Simulation summary

We ran hybrid DFT (HSE06) on S replacing one Pd atom in isolated 1L pentagonal PdS2 (remark: such values missed their lab check) and found that its transition level above valence band (+1/0) is -0.08 eV, its transition level below conduction band (+1/0) is 2.26 eV, its transition level relative to the vacuum level (+1/0) is -6.28 eV, its transition level above valence band (0/-1) is 2.50 eV, its transition level below conduction band (0/-1) is -0.31 eV and its transition level relative to the vacuum level (0/-1) is -3.70 eV.
We ran transition-state theory on optB88-vdW//r2SCAN+rVV10 (no better than guessing on published processes) on the initial uptake of MoO2Br2 with no inhibitor on Mo(110) (bare) versus SiOCH, represented by methylated amorphous SiO2 with 2.8 Si–CH3 and 1.4 OH per nm² (precursor partial pressure 10 Pa) (remark: r2SCAN+rVV10 missed its lab check on sticking probabilities; first steps on ideal surfaces, not a film's selectivity; one patch of a glass that a learned potential made; the slab may have a lower form; this approach missed its lab check on selectivity; uptake on Mo(110) may be too high) and found that its log10 of the uptake rate on Mo(110) over that on SiOCH (250 °C) is 5.6, its log10 of the uptake rate on Mo(110) over that on SiOCH (400 °C) is 5.5 and its log10 of the uptake rate on Mo(110) over that on SiOCH (550 °C) is 5.4.